[HSE] wurtzite ZnO with 4.17% Na and 4.17% Y on the cation sublattice, stress-free, Zn₄₄Na₂Y₂O₄₈ SQS supercell, one configuration, monodomain (remark: the same calculation in r2SCAN+rVV10 missed its lab check): piezoelectric coefficient d33 = 14.9 pm/V, piezoelectric coefficient d31 = -6.7 pm/V, piezoelectric coefficient d15 = -10.4 pm/V, d33,f of a substrate-clamped film along the c axis = 7.52 pm/V
[DFT-LDA] SrTiO₃ perovskite, Cc-symmetry film with +1% equibiaxial strain in the (111) plane (remark: not checked against measurements): E(strained) − E(stress-free) = 11.7 meV per formula unit, ½(σ_11 + σ_22) in the film plane (positive when tensile) = 3.3 GPa
[DFT-LDA] polar orthorhombic (Pca21) ZrO2 with Sr on 3.12% of the cation sites and compensating vacancies on 1.56% of the O sites, (001) film at +1% biaxial strain, one quasi-random Zr31SrO63 cell, uniform polarization reversal with oxygen crossing the cation planes, through Pbcm (remark: not checked against measurements): energy barrier for polarization reversal = 129.7 meV per formula unit, energy of the switched state relative to the initial state, with the dopant sites unchanged = -0.1 meV per formula unit, c-axis spontaneous polarization, half the polarization change on switching = 65.0 μC/cm2
[r2SCAN+rVV10] bare molybdenum(110), reaction InMe3 → InMe2* + Me* (InMe3 = trimethylindium) at a full inhibitor layer of aniline (bound by aniline → C6H6N* + ½ H2; 2.6 per nm²), 1.54 nm² supercell (remark: an unconfirmed saddle): In–C distance of the forming or breaking bond in the activated complex = 2.63 Å, In–Mo distance of the forming or breaking bond in the activated complex = 4.28 Å, C–Mo distance of the forming or breaking bond in the activated complex = 2.38 Å
[binary-encounter-Bethe (BEB) theory on Hartree-Fock orbitals with an ωB97M-V threshold] gaseous BF, name: boron monofluoride (remark: not checked against measurements): total electron-impact ionization cross section Q_ion(100 eV) = 2.69 Å², total electron-impact ionization cross section Q_ion(200 eV) = 2.28 Å², total electron-impact ionization cross section Q_ion(500 eV) = 1.43 Å², total electron-impact ionization cross section Q_ion(1000 eV) = 0.896 Å²
[LAK on r2SCAN geometries] a-InGaZnO₄, Zn atom (neighbours O at 1.87, 1.99, 1.99 and 2.07 Å; nearest metal Ga at 2.93 Å; 2.57 Å from the defect) at interstitial H (charge 0; as H on metal; nearest metals Zn at 2.0 Å, Ga at 2.5 Å, Zn at 2.6 Å, Ga at 2.8 Å and Ga at 3.2 Å) (remark: a learned potential made the glass; the structure isn't a minimum in HSE06; this form is never the stable one in HSE06): s-orbital spin population in the atom's PAW sphere = -0.003 electrons, n_p↑ − n_p↓ within the atomic PAW sphere = -0.003 electrons, d spin density integrated over the atom's PAW sphere = 0.002 electrons
[rev-vdW-DF2] RuO(EtCp) adsorbed on Ru(10-11) (remark: this method missed its lab check): formation energy ΔE_f with respect to solid ruthenium and gaseous CH₄, H₂O and H₂ = 5.00 eV
[r2SCAN+rVV10//rev-vdW-DF2] an adlayer of atomic P on Si-terminated tetragonal MoSi2(112), 1.24 nm² cell (remark: not checked against measurements; the surface itself rearranges; may be far too high, as forms that rebuild the surface were set aside): mean energy of formation per adsorbate from PH₃(g) and H₂(g) at 14.5 per nm² = -0.49 eV